Cd₃O₄Zn [Pmn2₁]; DFT-r2SCAN; ΔE_f -1.29 eV atom⁻¹
LaAgSe2 [P21/c]; DFT-r2SCAN; ΔE_f -1.53 eV atom⁻¹
Rh₂SiY [P6₃/mmc]; DFT-PBEsol; ΔE_f -1.06 eV atom⁻¹
BrSTi [Pmmn]; rev-vdW-DF2; ΔE_f -1.42 eV atom⁻¹
Mg₃NiSi₃ [C2/m]; DFT-r2SCAN; ΔE_f -0.22 eV atom⁻¹
Al₂C₂TaTi₃ [P3m1]; DFT-r2SCAN; ΔE_f -0.76 eV atom⁻¹
Li₂O [Fm3̄m]; r2SCAN+rVV10; ΔE_f -2.00 eV atom⁻¹; vs experimental value: formation enthalpy = -140 kcal/mol
Ti6BN3 [P21/m]; DFT-r2SCAN; ΔE_f -1.36 eV atom⁻¹